Task: estimate the PBEsol result for Y₂ScInN₄ (space group P4mm, tetragonal) (biaxially strained by +2% in the (001) plane, cell otherwise fixed).
Answer: computed smallest direct gap 0.418 eV

Q: What does PBEsol give for 2H-ScCuO2 (space group P63/mmc) (+1% uniaxial strain along [0001])?
A: The energy relative to the unstrained cell is 1.207 meV/atom and the uniaxial stress, positive in tension is 3.101 GPa.

Q: What does PBEsol give for MgCdSe2 (space group P-4m2) (+1.5% biaxial strain in the (100) plane, other dimensions held) (remark: doubtful)?
A: The mean electronic relative permittivity is 6.047 and the long-wavelength refractive index (mean over directions) is 2.459.

Task: estimate the HSE06 result for LaAgPb (space group P6₃mc, hexagonal).
Answer: lowest optical phonon at the zone centre (negative if imaginary) 65.62 cm⁻¹

Task: estimate the MACE-MPA-0 (machine-learned potential) result for Rb₂FeRuO₆ (space group R3m, rhombohedral).
Answer: bulk modulus 46 GPa

Task: estimate the HSE06 result for Ga5Al3P8 (space group R3m).
Answer: formation energy -0.60 eV per atom

Task: estimate the PBEsol+U+D3(BJ)-ATM result for LuScCu2O2Te2 (space group P4mm).
Answer: electron effective mass 1.69 electron masses

Q: What does PBEsol give for Ba₂GaSn (space group Amm2, orthorhombic)?
A: The lowest optical phonon at the zone centre (negative if imaginary) is 58.43 cm⁻¹.